Simulation summary

compound, symmetry, system, theory, electron affinity [eV]
In2GaP2As, I-4m2, "(100) surface, 6.1 Å film", PBEsol, 4.83
Mg2ZrO4, C2/m, "(0 1 0) surface, 5.0 Å film", MVS, 2.75